Simulation summary

- clean Ir(111), surface Ir atom (bonded to 9 Ir, and to Cl of the adsorbate; level with the adsorbate-free surface's top heavy atom; one of 6 alike) beside reacted SOCl2 (split into OS (on Ir) and 2 × Cl (on Ir)), at a coverage of 0.98/nm²: r2SCAN ΔSCF on r2SCAN+rVV10 geometries (remark: other products may be lower) core-level Ir 4f7/2 binding energy (from the Fermi level, calibrated to one measured line) 60.43 eV, core-level Ir 4f7/2 binding-energy shift (relative to the substrate's own line) -0.38 eV, initial-state part of the Ir 4f7/2 shift (relative to the substrate's own line) -0.38 eV, final-state (screening) part of the Ir 4f7/2 shift (relative to the substrate's own line) 0.00 eV